First-principles data

| formula | space group | case | theory | remark | result |
|---|---|---|---|---|---|
| RaIn2Br6 | R3 | - | HSEsol | - | calculated electronic band gap 3.41 eV |
| BaMgAg | #129 | - | DFT-PBEsol | - | formation energy from the elements -0.20 eV atom⁻¹ |
| LiCdBiF₆ | #143 | - | DFT-HSE06 | - | calculated direct gap Eg,dir 6.554 eV; directionally averaged hole effective mass (harmonic mean) 1.603 mₑ |
| BaPt₂As | #122 | [110] axis strained uniaxially by -3% | DFT-PBEsol | without LO-TO splitting | ω_max(Γ) 324 1/cm |
| ordered SrSe₀.₅Te₀.₅ | #123 | - | LAK | - | calculated electronic band gap 2.51 eV |
| Mg₂NiO₃ | #71 | [100] axis strained uniaxially by -1.5% | PBE0-1/3 | - | V/N 9.0 Å³/atom |
| ordered HfS₁.₅Se₀.₅ | #6 | (100) in-plane biaxial strain of -2.25% | DFT (LDA) | - | V/N 20.5 Å³/atom |
| ZrTaNb₂Ge₂ | #99 | - | DFT-HSE06 | without LO-TO splitting | ω_max(Γ) 317 1/cm |